First-principles data

In2Al3As2Sb3 (R3m) by HSEsol => computed lowest direct bandgap 0.321 eV
BaLaS2F (P4/nmm), -1% biaxial strain in the (100) plane by r²SCAN => computed lowest direct bandgap 0.792 eV
HfSe3 (P21/m), -0.75% uniaxial strain along [010] by HSE06+D3(BJ) => computed lowest direct bandgap 0.936 eV, elastic strain energy 0.597 meV atom⁻¹, uniaxial tensile stress (negative in compression) -1.062 GPa
NaAgTe (P63/mmc) by r²SCAN => computed lowest direct bandgap 0.759 eV
Be3CdS2Se2 (R3m) by LAK => computed lowest direct bandgap 2.016 eV
zinc-blende CdSe (F-43m), -2% biaxial strain in the (110) plane by LDA => computed lowest direct bandgap 0.240 eV [experiment: unstrained CdSe (zincblende, F-43m): band gap = 1.7 eV (300 K)]
BeMg3SeTe3 (P3m1) by LDA => computed lowest direct bandgap 1.685 eV
SrMg2H6 (P4/mmm) by PBE0 => computed lowest direct bandgap 4.467 eV